Calculations on the gas-phase dissociation Ti(MeCp)Cl3 → Ti(MeCp)Cl2 + Cl with B2GP-PLYP-D3(BJ)//ωB97X-D3(BJ) (remark: not checked against measurements) yield a bond dissociation energy at 0 K of 3.89 eV.
Calculations on the gas-phase dissociation HfCp2H2 → HfCpH2 + Cp with PBE0-D3(BJ)//ωB97X-D3(BJ) (remark: not checked against measurements) yield a bond dissociation energy at 0 K of 4.81 eV.
Calculations on the gas-phase dissociation AlMe(NH2)2 → Al(NH2)2 + CH3 with ωB97M-V//ωB97X-D3(BJ) (remark: not checked against measurements) yield a bond dissociation energy at 0 K of 3.77 eV.
Calculations on the gas-phase dissociation Hf(NMe2)2 → Hf(NMe2) + NMe2 with PBE0-D3(BJ)//ωB97X-D3(BJ) (remark: not checked against measurements) yield a bond dissociation energy at 0 K of 3.81 eV.
With PBE0-D3(BJ)//ωB97X-D3(BJ), we obtain for the gas-phase dissociation ZrMeCl3 → ZrMeCl2 + Cl (remark: not checked against measurements) a bond dissociation energy at 0 K of 5.08 eV.
With PBE0-D3(BJ)//ωB97X-D3(BJ), we obtain for the gas-phase dissociation Hf(OMe)2 → Hf(OMe) + OCH3 (remark: not checked against measurements) a bond dissociation energy at 0 K of 4.96 eV.
With r²SCAN-D4//ωB97X-D3(BJ), we obtain for the splitting of a free GeH<sub>2</sub>Cl<sub>2</sub> molecule into neutral GeHCl<sub>2</sub> and H fragments (remark: not checked against measurements) a bond dissociation energy at 0 K of 3.26 eV.
With PBE0-D3(BJ)//ωB97X-D3(BJ), we obtain for the gas-phase dissociation WCp(CO) → WCp + CO (remark: not checked against measurements; a ground state's spin is unsure; a structure keeps a stray imaginary mode) a bond dissociation energy at 0 K of 2.57 eV.
Calculations on the gas-phase dissociation ZnEtCl → ZnEt + Cl with r²SCAN-D4//ωB97X-D3(BJ) (remark: not checked against measurements) yield a bond dissociation energy at 0 K of 4.61 eV.
Calculations on the gas-phase dissociation GaH(OH)2 → Ga(OH)2 + H with ωB97M-V//ωB97X-D3(BJ) (remark: not checked against measurements) yield a bond dissociation energy at 0 K of 3.37 eV.
With ωB97M-V//ωB97X-D3(BJ), we obtain for the gas-phase dissociation Ni(C2Me2)(CO)2 → Ni(CO)2 + MeC≡CMe (C2Me2: 2-butyne) (remark: not checked against measurements) a bond dissociation energy at 0 K of 1.49 eV.
With PBE0-D3(BJ)//ωB97X-D3(BJ), we obtain for the gas-phase dissociation Fe(CO)3(NCMe) → Fe(CO)2(NCMe) + CO (NCMe: acetonitrile) (remark: not checked against measurements; a ground state's spin is unsure) a bond dissociation energy at 0 K of 1.47 eV.
With B2GP-PLYP-D3(BJ)//ωB97X-D3(BJ), we obtain for the gas-phase dissociation Mo(PhEt)(CO)3 → Mo(PhEt)(CO)2 + CO (PhEt: ethylbenzene) (remark: not checked against measurements) a bond dissociation energy at 0 K of 2.37 eV.
Calculations on the gas-phase dissociation GaCl3(NHMe2) → GaCl3 + HNMe2 with ωB97M-V//ωB97X-D3(BJ) (remark: not checked against measurements) yield a bond dissociation energy at 0 K of 1.61 eV.
Calculations on the gas-phase dissociation SiMe2(OEt) → SiMe2 + OEt with CCSD(T)//ωB97X-D3(BJ) (remark: not checked against measurements; a structure keeps a stray imaginary mode) yield a bond dissociation energy at 0 K of 3.77 eV.
Calculations on gas-phase Nb(NH<sub>2</sub>)<sub>3</sub> fragmentation yielding Nb(NH<sub>2</sub>)<sub>2</sub> and NH<sub>2</sub> with CCSD(T)//ωB97X-D3(BJ) (remark: not checked against measurements) yield a bond dissociation energy at 0 K of 3.93 eV.